Computed values

| Crystal | Space group | System | Functional | Remark | Result |
|---|---|---|---|---|---|
| restructured clean m-HfO₂(001) after adsorption of 5.7 HF molecules per nm² | - | A = 1.05 nm² per surface cell | HSE06//r2SCAN+rVV10 | a rebuilt layer, which a real surface needn't reach | valence band maximum of the slab's upper half relative to vacuum -8.68 eV; conduction band edge of the slab's upper half on the absolute (vacuum) scale -2.49 eV |
| bond-breaking step that turns adsorbed HCN into adsorbed CN plus hydrogen adatom on Al/Sc-terminated Al₃Sc(111) | - | - | rev-vdW-DF2 | this method missed its lab check | forward activation barrier from the adsorbed reactant 1.07 eV; transition-state energy relative to the gas-phase reactant -0.67 eV |
| O-loss channel forming W(NH₂)₂⁻ in DEA to gaseous WO(NH₂)₂ | - | - | ωB97M-V//ωB97X-D3(BJ) | not checked against measurements | thermochemical reaction threshold ΔE(0 K) 7.17 eV |
| amorphous InGaZnO₄ | - | O atom (bonded to 1 In, 1 Ga and 1 Zn; to 1 In, 1 Ga and 2 Zn without the defect; 3.89 Å from the defect) at an O vacancy holding one H (charge -1; as H on metal; the missing O was bonded to 1 In, 1 Ga and 2 Zn; nearest metals Zn at 1.9 Å, Zn at 2.1 Å, In at 2.7 Å, Ga at 2.7 Å and Zn at 3.1 Å) | HSE06 on r2SCAN geometries | such values missed their lab check; a learned potential made the glass; metals trap two of the electrons, and in HSE06 such forms are almost never as stable as charge +1 | ¹⁷O quadrupolar coupling constant C_Q 3.87 MHz |
| 4H-silicon carbide | P6₃mc, No. 186 | technetium atom occupying a silicon lattice site, Si_h site, net magnetic moment 1 μB when the charge is 0 and 0 μB when it is -1 | DD-r2SCAN | such values missed their lab check | Eem^vert (e⁻ capture, initial q = 0) 0.66 eV; vertical optical ionization energy, electron to the conduction band, initial charge state -1 1.14 eV; vertical emission energy for radiative hole capture at charge state -1 2.36 eV; optical ionization energy (vertical) for hole detrapping from charge 0 2.84 eV |
| reaction Ru(tmm)(CO)3(g) + 3 [AlH(CH3)2]2(g) → RuAl6(s) + CH3C(CH2)CH3(g) + 3 CO(g) + 2 H2(g) + 12 CH3(g) | - | tmm: trimethylenemethane | ωB97M-V with measured sublimation enthalpies and rev-vdW-DF2's formation energy of the solid | this method missed its lab check | enthalpy change of the reaction at 298 K 20.81 eV |
| otherwise H-covered Si(110) | - | band of the Si-H stretch of SiH bonded to three Si (one mode per cell) at the reacting site after the step SiH3* → SiH* + H2(g) (at two bonded surface atoms (Si-SiH3 and Si-H)), 1.3 nm² cell | r2SCAN+rVV10 | the product may have lower forms | bond length averaged over the stretching bonds 1.492 Å; Cartesian IFC between the bonded atoms in the bond direction 16.0 eV/Å² |
| Cu2O(100) with 5.6 bridging OH per nm² (a model of copper's native oxide) | - | reaction O-H* + MoCl5 → O-MoCl4* + HCl at a full inhibitor layer of aniline (bound by aniline + OH* → C6H6N* + H2O; 4.2 per nm²), less one molecule per cell,, 1.43 nm² cell | r2SCAN+rVV10 | an unconfirmed saddle | q_Bader of the reacting O atom at the transition state -1.13 e; q_Bader of the reacting H atom at the transition state 0.37 e; q_Bader of the reacting Mo atom at the transition state 1.93 e; q_Bader of the reacting Cl atom at the transition state -0.38 e |
| (0001) surface of β-Si₃N₄ terminated by NH₂ (6.0 nm⁻²) and NH (6.0 nm⁻²) | - | etch step (*N)2(*NH)HfF + H2O(g) → (*N)2HfF(OH)···*NH2 (H2O adding across the Hf-N back bond (to *NH); Hf in place of the reacting Si atom; the site also has a dative bond to *NH), 1.50 nm² slab model | r2SCAN+rVV10 | charges from the smooth valence density | QTAIM charge of the reacting Hf atom in the transition state 2.52 e; QTAIM charge of the reacting N atom in the transition state -1.79 e; QTAIM charge of the reacting O atom in the transition state -1.32 e; QTAIM charge of the reacting H atom in the transition state 0.59 e |
| O-loss channel forming SeBr⁻ in DEA to gaseous SeOBr | - | - | ωB97M-V//ωB97X-D3(BJ) | not checked against measurements | thermochemical reaction threshold ΔE(0 K) 1.33 eV |
| gas-phase reaction HCl + SiH(NH2)3 → H2 + SiCl(NH2)3 | - | second reactant: a molecular model of a hydride on nitride; surface modeled: silicon nitride | PW6B95-D3(BJ)//ωB97X-D3(BJ) | not checked against measurements | ΔH of reaction at 298 K -105.2 kJ/mol |
| reaction Al(EtCp)I2* → AlI2* + (EtCp)* on Al/Co-terminated CoAl(110) | - | - | harmonic transition-state theory on rev-vdW-DF2 | this method missed its lab check on barriers; the program warned about an electronic state; the barrier may be far too high, as the path may not begin at the reactant's lowest pose | log10 of the reaction probability per incident gas molecule at 300 °C 0.0 |
| a parallel bilayer of PtSe2 on HfS2 sliding from AbC AbC to AbC BcA stacking | - | sites lettered from the bottom, anions in capitals, strained to a common lattice | r2SCAN+rVV10 | not checked against measurements | lattice parameter 3.657 Å; in-plane strain εxx = εyy of the HfS₂ layer 0.82 %; in-plane strain εxx = εyy of the PtSe₂ layer -0.82 %; shift in the vacuum electrostatic potential step, Δ(V_above − V_below) 58.3 mV; 2D ferroelectric polarization (half the magnitude of the out-of-plane dipole change per area on switching) 0.258 pC/m; interlayer binding energy (in AbC AbC stacking) 17.76 meV/Å² |
| La-doped tetragonal (P42/nmc) ZrO₂ with La on 6.25% of cation sites and compensating vacancies on 1.56% of O sites | - | zero stress, one Zr₃₀La₂O₆₃ special quasirandom structure (SQS) | LDA | not checked against measurements | pseudocubic lattice parameter, shortest axis 5.067 Å; pseudocubic lattice parameter bpc, with apc ≤ bpc ≤ cpc 5.071 Å; long-axis lattice parameter of the pseudocubic cell 5.132 Å |
| gas-phase dissociative ionization e⁻ + SiH2(NEtMe) → SiH2 + NEtMe⁺ (rearranged) + 2 e⁻ | - | - | PBE0-D3(BJ)//ωB97X-D3(BJ) | not checked against measurements | thermochemical reaction threshold ΔE(0 K) 8.31 eV |
| MgO | Fm-3m | In on Mg's site, with the pure elements as reservoirs | HSE06 | a lower state may be missing; not checked against measurements | ΔHf (EF = E_VBM + Eg/2) 3.73 eV; lowest-formation-energy charge state at midgap 1 e; formation energy at the VBM for charge state +1 0.46 eV; formation energy at the VBM for charge state -1 12.16 eV |
| gaseous MoCl3I⁺ | - | doublet, cation of: trichloroiodomolybdenum | ωB97X-D3(BJ) | - | ZPVE 0.138 eV; largest harmonic wavenumber 522 cm-1 |
| Al(CH₃CH(CH₂)CH₃)3 on the Al/Rh-terminated RhAl(110) surface | - | - | rev-vdW-DF2 | this method missed its lab check; some starts fell apart, so it may be short-lived | energy of adsorption (negative = exothermic) -1.73 eV; energy of formation from Al(s), CH₄(g) and H₂(g) 6.08 eV |
| an O vacancy near the interface of HfSiO4 on Si(001) | - | 0.4 Å into the amorphous HfSiO4 from interface 1, the upper (001) face of Si against HfSiO4, at a site bonded to 1 Hf + 1 Si | TASK | one site in one model; one charge is only metastable; a lower structure may be missing; the same calculation in HSE06 missed its lab check | thermodynamic charge-state transition energy (+2/+1) from the top of the silicon valence band -0.41 eV; thermodynamic charge-state transition energy (+2/0) from the top of the silicon valence band -0.40 eV |
| V_O defect in amorphous In-Ga-Zn oxide, In/Ga/Zn = 1/1/2 | - | sample #4, 162 atoms | HISS + transition-state theory with r2SCAN prefactors | a learned potential made the glass; not checked against measurements; corrected for the glass's own relaxation | log10 of the defect diffusion coefficient in cm²/s at 100 °C, with the Fermi level at the CBM and trapping at charge 0 -27.2; log10 of the defect diffusion coefficient in cm²/s at 200 °C, with the Fermi level at the CBM and trapping at charge 0 -21.7; log10 of the defect diffusion coefficient in cm²/s at 300 °C, with the Fermi level at the CBM and trapping at charge 0 -18.1; log10 of the defect diffusion coefficient in cm²/s at 400 °C, with the Fermi level at the CBM and trapping at charge 0 -15.6 |
| the gas-phase oxidative addition Rh(acac) + H2O → RhH(acac)(OH) | - | acac: acetylacetonate | ωB97M-V//ωB97X-D3(BJ) | this method missed its lab check on activation energies; a ground state's spin is unsure | enthalpy barrier at 298 K with respect to the free reactants on the triplet potential energy surface 74.8 kJ/mol |
| Cu at the coincidence interface of Ru(0001) with bcc Ta(110) | - | one solute atom per 0.76 nm², matched at 6:5 surface cells, rotated by 19.5°, Ta strained by 0.2% and -1.8% | r²SCAN | not checked against measurements; an idealized interface, with no sites tried inside the Ta; the conductor would break within itself first | E_seg^FS, solute from a bulk substitutional site in Ru to the Ru fracture surface (negative = binding) -0.93 eV |
| Nb2 Se3 | P2₁/m, No. 11 | at the r2SCAN equilibrium geometry, lattice constants ordered b < a < c | LAK | - | vF (Fermi-surface average) 3.12 ×10⁵ m/s |
| splitting of a free CCl₃Br molecule into neutral CCl₃ and Br fragments | - | - | PBE0-D3(BJ)//ωB97X-D3(BJ) | not checked against measurements | dissociation energy at 0 K 2.13 eV |
| gas-phase protolysis Rh(C2H4)2Cp + CH3OH → Rh(C2H4)2(CH3O) + CpH | - | - | transition-state theory with Eckart tunneling on r2SCAN-D4//ωB97X-D3(BJ) | the same calculation in ωB97M-V missed its lab check on rates | log₁₀ of the second-order rate constant (cm³ molecule⁻¹ s⁻¹) in the infinite-pressure limit at 100 °C -30.3; log₁₀ of the second-order rate constant (cm³ molecule⁻¹ s⁻¹) in the infinite-pressure limit at 200 °C -26.6; log₁₀ of the second-order rate constant (cm³ molecule⁻¹ s⁻¹) in the infinite-pressure limit at 300 °C -24.6; log₁₀ of the second-order rate constant (cm³ molecule⁻¹ s⁻¹) in the infinite-pressure limit at 400 °C -23.1 |
| molybdenum | Im3̄m, No. 229 | Mn solute atom at the (110) surface, unreconstructed vicinal (5 4 1̄) surface, steps along [11̄1], terrace width 11.5 Å, one Mn per 8.1 Å of step length, Mn substituting for a surface-layer Mo atom at the foot of the step | PBEsol | - | vertical distance above the unrelaxed step edge -2.26 Å; lateral offset from the unrelaxed step edge toward the lower terrace 1.29 Å; shortest manganese-molybdenum distance 2.59 Å |
| amorphous SiCN:H dielectric whose H atomic fraction is 39% (represented by Si₃₆N₂₂C₂₈H₅₄) | - | reaction Si-CH3 + HCl → Si-Cl + CH4 of one molecule with one Si-CH3 bond, at a representative 1.87 Å Si–C bond, with the attacked Si coordinated by 4 C, and the leaving C by 3 H and 1 Si at 111°, 111° and 112° to that bond | r2SCAN+rVV10 | barely checked against measurements; the glass is a bond-switching model; probably about 0.2 eV too low, to judge by coupled cluster on molecules; a higher saddle may lie on the way | reaction barrier measured from the free molecule and the empty glass 1.41 eV; barrier to reaction from the molecule's energetically most favourable state beside the bond 2.02 eV |
| Pca2_1 Hf₀.₅Zr₀.₅O₂(001) ferroelectric capacitor with Si-terminated CoSi₂(001) electrodes under short-circuit boundary conditions | - | 8 cation planes thick, ordered alloy, fluorite-type CoSi2 strained to fit the film, abrupt single-domain model, polarization counted from cubic fluorite, with 1 O removed for each outermost cation at its top interface, at the top electrode | LDA on r2SCAN+rVV10 geometries | the same calculation in r2SCAN+rVV10 missed its lab check; the electrode is strained by up to 5.1%; includes any change in the interface's bonding | electron barrier change ΔΦn upon polarization switching (away from the electrode minus toward it) 0.87 eV |
| amorphous indium gallium zinc oxide with an atomic ratio of In:Ga:Zn = 2:1:3 | - | O atom (neighbours Zn at 1.87 Å (which has 3 O), In at 2.17 Å (6 O), In at 2.20 Å (5 O), In at 2.25 Å (5 O); 2.56 Å from the defect) at an O vacancy (charge +2; the missing O was bonded to 2 In, 1 Ga and 1 Zn; nearest metals In at 2.4 Å, In at 2.5 Å, Zn at 2.6 Å, Ga at 2.8 Å and Zn at 2.9 Å) | LAK on r2SCAN geometries | such values missed their lab check; a learned potential made the glass; the sign means little, as η is near 1 | ¹⁷O quadrupolar coupling constant C_Q -1.80 MHz; EFG asymmetry parameter η 0.99 |
| Mo4O11 | P21/c | - | rev-vdW-DF2 | not checked against measurements; has imaginary modes; its phonons are doubtful | Gibbs formation energy at 200 °C under 1 bar O₂, from solid Mo, harmonic phonons -1.760 eV per atom; Gibbs formation energy at 300 °C under 1 bar O₂, from solid Mo, harmonic phonons -1.696 eV per atom; Gibbs formation energy at 400 °C under 1 bar O₂, from solid Mo, harmonic phonons -1.633 eV per atom |
| gaseous SiH2(SiMe3)⁺ | - | singlet, cation of: dihydrido(trimethylsilyl)silicon | ωB97X-D3(BJ) | - | ZPVE 3.469 eV |
| reaction Zn(Me-amd)(C2H5)* → Zn(Me-amd)* + C2H5* on Ru(0001) | - | Me-amd: N,N'-dimethylacetamidinate | optB88-vdW//rev-vdW-DF2 | the same calculation in rev-vdW-DF2 missed its lab check; no saddle, as the path falls straight to the products; a reactant or product has no intact minimum | apparent activation energy along the proposed path, relative to the reactant in the gas phase -2.86 eV |